Relaxed structures from a DFT study of the ligand transfer O* + Htfac → O-H* + tfac* (tfac = trifluoroacetylacetonate), which hands tfac to a top Mg atom (originally bonded to 5 O) on bare MgO(100)

They can include metastable forms and reference structures, such as a clean host or a free molecule. Learned potentials proposed many of the starting structures, and made any amorphous part.

A slab (C5F3H5Mg48O50), relaxed in r2SCAN+rVV10 with the first 32 atoms held:
111
Lattice="11.8655 0 0 0 11.8655 0 0 0 22.5" pbc="T T F"
O 1.464 1.476 6
O 4.431 1.476 6
O 7.397 1.476 6
O 10.364 1.476 6
Mg 2.948 2.96 6.04
Mg 5.915 2.96 6.04
Mg 8.881 2.96 6.04
Mg 11.847 2.96 6.04
O 1.464 4.442 6
O 4.431 4.442 6
O 7.397 4.442 6
O 10.364 4.442 6
Mg 2.948 5.926 6.04
Mg 5.915 5.926 6.04
Mg 8.881 5.926 6.04
Mg 11.847 5.926 6.04
O 1.464 7.408 6
O 4.431 7.408 6
O 7.397 7.408 6
O 10.364 7.408 6
Mg 2.948 8.892 6.04
Mg 5.915 8.892 6.04
Mg 8.881 8.892 6.04
Mg 11.847 8.892 6.04
O 1.464 10.375 6
O 4.431 10.375 6
O 7.397 10.375 6
O 10.364 10.375 6
Mg 2.948 11.859 6.04
Mg 5.915 11.859 6.04
Mg 8.881 11.859 6.04
Mg 11.847 11.859 6.04
Mg 1.466 1.476 8.118
Mg 4.434 1.478 8.124
Mg 7.393 1.48 8.126
Mg 10.364 1.475 8.118
O 2.946 2.96 8.119
O 5.913 2.96 8.131
O 8.884 2.96 8.118
O 11.848 2.96 8.118
Mg 1.467 4.441 8.119
Mg 4.437 4.438 8.131
Mg 7.389 4.437 8.133
Mg 10.365 4.44 8.116
O 2.947 5.926 8.12
O 5.916 5.93 8.131
O 8.881 5.929 8.121
O 11.846 5.926 8.121
Mg 1.465 7.409 8.118
Mg 4.43 7.408 8.119
Mg 7.396 7.407 8.12
Mg 10.365 7.409 8.118
O 2.945 8.894 8.117
O 5.918 8.892 8.12
O 8.88 8.89 8.121
O 11.845 8.891 8.121
Mg 1.465 10.376 8.117
Mg 4.43 10.379 8.117
Mg 7.397 10.379 8.118
Mg 10.365 10.377 8.117
O 2.945 11.856 8.116
O 5.915 11.855 8.12
O 8.882 11.855 8.119
O 11.848 11.857 8.118
O 1.463 1.476 10.24
O 4.419 1.463 10.221
O 7.408 1.469 10.232
O 10.37 1.474 10.23
Mg 2.948 2.954 10.197
Mg 8.887 2.954 10.193
Mg 11.849 2.957 10.196
O 1.463 4.443 10.242
O 7.41 4.446 10.244
O 10.368 4.442 10.243
Mg 2.945 5.929 10.195
Mg 5.904 5.941 10.226
Mg 8.888 5.917 10.184
Mg 11.85 5.924 10.198
O 1.462 7.409 10.242
O 4.424 7.422 10.226
O 10.362 7.408 10.248
Mg 2.947 8.894 10.194
Mg 5.906 8.902 10.19
Mg 8.886 8.9 10.19
Mg 11.849 8.893 10.198
O 1.464 10.375 10.241
O 4.431 10.375 10.24
O 7.398 10.373 10.245
O 10.365 10.375 10.243
Mg 2.949 11.86 10.196
Mg 5.913 11.862 10.204
Mg 8.882 11.862 10.199
Mg 11.848 11.86 10.197
Mg 5.908 2.935 10.269
O 4.419 4.445 10.254
O 7.404 7.417 10.269
H 5.455 4.638 12.383
O 5.903 3.041 12.561
O 5.714 5.592 12.565
H 7.546 7.423 12.612
F 8.894 1.936 12.988
C 6.911 3.197 13.272
C 6.808 5.606 13.305
F 7.074 0.819 13.384
C 7.317 6.962 13.585
C 7.722 1.944 13.658
C 7.411 4.438 13.716
H 6.533 7.567 14.045
H 8.2 6.944 14.217
H 8.299 4.482 14.33
F 8.017 1.951 14.971

A slab (C5F3H5Mg48O50), relaxed in r2SCAN+rVV10 with the first 32 atoms held:
111
Lattice="11.8655 0 0 0 11.8655 0 0 0 22.5" pbc="T T F"
O 1.464 1.476 6
O 4.431 1.476 6
O 7.397 1.476 6
O 10.364 1.476 6
Mg 2.948 2.96 6.04
Mg 5.915 2.96 6.04
Mg 8.881 2.96 6.04
Mg 11.847 2.96 6.04
O 1.464 4.442 6
O 4.431 4.442 6
O 7.397 4.442 6
O 10.364 4.442 6
Mg 2.948 5.926 6.04
Mg 5.915 5.926 6.04
Mg 8.881 5.926 6.04
Mg 11.847 5.926 6.04
O 1.464 7.408 6
O 4.431 7.408 6
O 7.397 7.408 6
O 10.364 7.408 6
Mg 2.948 8.892 6.04
Mg 5.915 8.892 6.04
Mg 8.881 8.892 6.04
Mg 11.847 8.892 6.04
O 1.464 10.375 6
O 4.431 10.375 6
O 7.397 10.375 6
O 10.364 10.375 6
Mg 2.948 11.859 6.04
Mg 5.915 11.859 6.04
Mg 8.881 11.859 6.04
Mg 11.847 11.859 6.04
Mg 1.471 1.477 8.12
Mg 4.432 1.482 8.127
Mg 7.388 1.479 8.13
Mg 10.375 1.466 8.106
O 2.948 2.958 8.122
O 5.928 2.968 8.146
O 8.875 2.963 8.127
O 11.844 2.956 8.116
Mg 1.469 4.442 8.12
Mg 4.433 4.436 8.136
Mg 7.396 4.442 8.089
Mg 10.362 4.448 8.129
O 2.945 5.932 8.118
O 5.924 5.921 8.133
O 8.874 5.917 8.149
O 11.843 5.927 8.121
Mg 1.464 7.409 8.12
Mg 4.419 7.415 8.11
Mg 7.402 7.403 8.13
Mg 10.364 7.407 8.122
O 2.944 8.897 8.114
O 5.913 8.893 8.114
O 8.882 8.891 8.119
O 11.846 8.892 8.118
Mg 1.465 10.376 8.115
Mg 4.428 10.38 8.116
Mg 7.397 10.376 8.111
Mg 10.367 10.373 8.117
O 2.946 11.856 8.116
O 5.916 11.857 8.118
O 8.883 11.857 8.117
O 11.849 11.855 8.116
O 1.463 1.474 10.237
O 4.417 1.451 10.225
O 7.417 1.468 10.234
O 10.382 1.456 10.227
Mg 8.952 2.876 10.175
Mg 2.94 2.96 10.23
Mg 11.863 2.958 10.197
O 1.455 4.442 10.227
O 10.356 4.426 10.231
O 4.425 4.468 10.205
Mg 2.929 5.929 10.219
Mg 11.861 5.92 10.202
Mg 5.83 6.005 10.203
O 1.461 7.411 10.238
O 4.41 7.439 10.223
O 7.386 7.412 10.227
O 10.38 7.429 10.246
Mg 2.942 8.898 10.195
Mg 5.907 8.909 10.183
Mg 8.878 8.905 10.189
Mg 11.852 8.895 10.201
O 1.464 10.375 10.238
O 4.432 10.375 10.235
O 7.397 10.371 10.236
O 10.363 10.374 10.239
Mg 5.913 11.85 10.199
Mg 8.882 11.843 10.197
Mg 2.947 11.859 10.199
Mg 11.854 11.855 10.198
Mg 5.853 2.884 10.337
O 7.393 4.407 10.25
Mg 8.961 5.99 10.314
H 7.528 4.497 11.224
O 6.055 3.456 12.405
O 8.284 5.496 12.385
F 3.413 3.261 12.626
F 3.234 5.429 12.736
C 5.484 4.498 12.784
C 7.372 6.179 12.92
C 6.01 5.779 13.017
C 3.979 4.37 13.147
H 8.647 7.888 13.05
H 5.323 6.509 13.425
C 7.744 7.505 13.524
H 6.936 8.234 13.453
F 3.823 4.29 14.476
H 7.957 7.354 14.586
